DFT results

| formula | symmetry | system | theory | remark | result |
|---|---|---|---|---|---|
| InAl2GaBAs5 | Cm | under biaxial strain of +3% in the (001) plane, other dimensions fixed | MACE-MPA-0 (machine-learned potential) | - | lowest optical-branch frequency at the BZ center (negative for an imaginary mode) 53.73 cm-1 |
| Re3Si4 | I4/mmm | - | PET-OMat-S (machine-learned potential) | - | lowest optical-branch frequency at the BZ center (negative for an imaginary mode) 53.41 cm-1 |
| YBiO2I2 | P4mm | - | optB88-vdW | - | lowest optical-branch frequency at the BZ center (negative for an imaginary mode) 49.14 cm-1 |
| NiCo2SiGe | P-6m2 | - | GGA-PBEsol | - | lowest optical-branch frequency at the BZ center (negative for an imaginary mode) 92.99 cm-1; phonon-limited in-plane resistivity ρ_ab at 300 K 12.81 μΩ cm; phonon-limited resistivity along the c axis at 300 K 24.10 μΩ cm; λ_e-ph 0.211; mean free path of electrons at 300 K 7.738 nm |
| Mg2SnSiP4 | I-4 | - | GGA-PBEsol | - | lowest optical-branch frequency at the BZ center (negative for an imaginary mode) 96.27 cm-1; orientationally averaged electronic relative permittivity ε_r,∞ 9.204; mean long-wavelength refractive index 3.034 |
| Sr2NbO4 | I4/mmm | +1% uniaxial strain along [110] | HSEsol | - | lowest optical-branch frequency at the BZ center (negative for an imaginary mode) 87.19 cm-1 |
| In2CO | R-3m | - | GGA-PBEsol | - | lowest optical-branch frequency at the BZ center (negative for an imaginary mode) 47.82 cm-1 |
| TaMoW3 | I4mm | - | SevenNet-l3i5 (machine-learned potential) | - | lowest optical-branch frequency at the BZ center (negative for an imaginary mode) 83.47 cm-1 |
| Mg2TiCd | P4/mmm | - | HSE06 | not the ground state | lowest optical-branch frequency at the BZ center (negative for an imaginary mode) 132.7 cm-1 |
| K2HfNbO6 | Fm-3m | - | GGA-PBEsol | - | lowest optical-branch frequency at the BZ center (negative for an imaginary mode) 145.1 cm-1 |
| AsF3 | Pna2_1 | pressure: 4.5 GPa | HSE06+D3(BJ) | - | lowest optical-branch frequency at the BZ center (negative for an imaginary mode) 33.19 cm-1 |
| ordered CaGa0.5Al0.5 | R3m | in the Ba2GaAl lattice | rVV10 | doubtful: differences from other cells or methods may come from unequal k-meshes, smearings or other settings | lowest optical-branch frequency at the BZ center (negative for an imaginary mode) 85.38 cm-1 |
| Ba2SrMn2O8 | R-3m | under biaxial strain of +1.5% in the (0001) plane, other dimensions fixed | r²SCAN | - | lowest optical-branch frequency at the BZ center (negative for an imaginary mode) -53.03 cm-1 |
| W8NbMo | P-1 | -4.5% (001) biaxial strain | r²SCAN | - | lowest optical-branch frequency at the BZ center (negative for an imaginary mode) 141.2 cm-1 |
| InGa3PSb3 | P3m1 | -3% [1-100] uniaxial strain | r²SCAN | - | lowest optical-branch frequency at the BZ center (negative for an imaginary mode) 32.28 cm-1 |
| Mn2CoGa | F-43m | +1.6% (111) biaxial strain | r²SCAN | - | lowest optical-branch frequency at the BZ center (negative for an imaginary mode) 152.8 cm-1 |